Simulation summary

When Ca2PtGe2 in P4/mbm is calculated with r²SCAN, the interband ε2 (0.5 eV) is 3.6, the interband ε2 (0.75 eV) is 8.2, the interband ε2 (1 eV) is 9.8, the interband ε2 (1.25 eV) is 12, the interband ε2 (1.5 eV) is 22 and the interband ε2 (2 eV) is 12.
When orthorhombic strontium copper nickel nitride Sr2CuNiN2 in Pmmm, #47 is calculated with r²SCAN, the interband ε2 (3 eV) is 5.3 and the interband ε2 (5 eV) is 4.9.
When cubic intermetallic MgRhPtIn in F-43m, #216 is calculated with r²SCAN, the interband ε2 (3 eV) is 12 and the interband ε2 (5 eV) is 6.4.
When tetragonal intermetallic YMg2Al5 in I4/mmm, #139 is calculated with r²SCAN, the interband ε2 (3 eV) is 18 and the interband ε2 (5 eV) is 3.6.
When Y3Pd5Al in Imma is calculated with r²SCAN, the interband ε2 (0.5 eV) is 73, the interband ε2 (0.75 eV) is 44, the interband ε2 (1 eV) is 35, the interband ε2 (1.25 eV) is 26, the interband ε2 (1.5 eV) is 21 and the interband ε2 (2 eV) is 14.
When monoclinic Ba2In2As2P in C2/m, #12 is calculated with r²SCAN+rVV10, the interband ε2 (3 eV) is 11 and the interband ε2 (5 eV) is 7.9.
When orthorhombic intermetallic Au11Bi3 in Immm, #71 is calculated with r²SCAN, the interband ε2 (0.5 eV) is 111, the interband ε2 (0.75 eV) is 83, the interband ε2 (1 eV) is 58, the interband ε2 (1.25 eV) is 48, the interband ε2 (1.5 eV) is 39 and the interband ε2 (2 eV) is 24.
We ran r²SCAN on rhombohedral intermetallic La6RuIr2Au in R3, #146 and found that its interband ε2 (0.5 eV) is 54, its interband ε2 (0.75 eV) is 38, its interband ε2 (1 eV) is 33, its interband ε2 (1.25 eV) is 26, its interband ε2 (1.5 eV) is 21 and its interband ε2 (2 eV) is 18.
We ran r²SCAN+rVV10 on 1T-CrSe2 and found that its interband ε2 (0.5 eV) is 18, its interband ε2 (0.75 eV) is 12, its interband ε2 (1 eV) is 14, its interband ε2 (1.25 eV) is 16, its interband ε2 (1.5 eV) is 7.9 and its interband ε2 (2 eV) is 6.6.
We ran r²SCAN on tetragonal intermetallic Ca3Au2In in P4/mmm, #123 and found that its interband ε2 (0.5 eV) is 58, its interband ε2 (0.75 eV) is 35, its interband ε2 (1 eV) is 20, its interband ε2 (1.25 eV) is 13, its interband ε2 (1.5 eV) is 6.0 and its interband ε2 (2 eV) is 4.6.
We ran r²SCAN on tetragonal lanthanum molybdenum manganese silicide LaMoMnSi2 in I-4m2, #119 and found that its interband ε2 (0.5 eV) is 46, its interband ε2 (0.75 eV) is 27, its interband ε2 (1 eV) is 34, its interband ε2 (1.25 eV) is 26, its interband ε2 (1.5 eV) is 21 and its interband ε2 (2 eV) is 20.
We ran r²SCAN on hexagonal Sc4InGeN2 in P-6m2, #187 and found that its interband ε2 (3 eV) is 11 and its interband ε2 (5 eV) is 8.1.
We ran r²SCAN on Ta2NiGe in P-1 and found that its interband ε2 (3 eV) is 17 and its interband ε2 (5 eV) is 12.
We ran r²SCAN on TaWMo6 in P4/mmm and found that its interband ε2 (3 eV) is 24 and its interband ε2 (5 eV) is 23.
We ran r²SCAN on orthorhombic barium calcium palladium silicide BaCaPdSi3 in Fmmm, #69 and found that its interband ε2 (0.5 eV) is 40, its interband ε2 (0.75 eV) is 26, its interband ε2 (1 eV) is 14, its interband ε2 (1.25 eV) is 11, its interband ε2 (1.5 eV) is 13 and its interband ε2 (2 eV) is 8.7.
When tetragonal CuSbAs2 in I-42d, #122 is calculated with r²SCAN+rVV10, the interband ε2 (0.5 eV) is 8.8, the interband ε2 (0.75 eV) is 32, the interband ε2 (1 eV) is 30, the interband ε2 (1.25 eV) is 20, the interband ε2 (1.5 eV) is 17 and the interband ε2 (2 eV) is 16.